{"compound": "cubic ZnLiSb", "method": "rVV10", "calculated band gap [eV]": 0.35}
{"compound": "rhombohedral Zn3CdS3Se", "space_group": "#160", "method": "r2SCAN meta-GGA", "remark": "without LO-TO splitting", "highest zone-center phonon frequency [cm-1]": 338}
{"compound": "monoclinic Ti3TeS5", "space_group": "#8", "method": "rVV10", "mean distance from Te to its 3 nearest neighbours [Å]": 2.847, "mean distance from S to its 3 nearest neighbours [Å]": 2.459}
{"compound": "27R-SiC", "space_group": "#160", "system": "biaxially strained by +1.6% in the (0001) plane", "method": "MACE-MPA-0+D3(BJ) (machine-learned potential)", "energy relative to the unstrained cell [meV/atom]": 9.443, "mean in-plane stress, positive in tension [GPa]": 8.930}
{"compound": "triclinic CuC2NH2I", "space_group": "#2", "method": "r2SCAN+D3(BJ)", "highest zone-centre vibration of the computed cell [cm⁻¹]": 3179}
{"compound": "trigonal PtTeS", "space_group": "#156", "method": "r2SCAN meta-GGA", "remark": "doubtful: it includes the strain energy of another functional's geometry", "energy of mixing from PtS2 and PtTe2 in the P-3m1 structure [meV/atom]": 63.52}
{"compound": "monoclinic Al4NbTi3", "space_group": "#12", "method": "DFT (PBEsol)", "density of states within about 0.2 eV of the Fermi level [states/eV per atom]": 0.746, "shear modulus (Hill average) [GPa]": 73.28, "Young's modulus (Hill average) [GPa]": 185.0, "Poisson's ratio (Hill average)": 0.262, "longitudinal speed of sound in a polycrystal [km/s]": 7.110, "transverse speed of sound in a polycrystal [km/s]": 4.037}
{"compound": "trigonal MoVSi2C4", "space_group": "#156", "method": "r2SCAN-L", "volume [Å³/atom]": 11.2}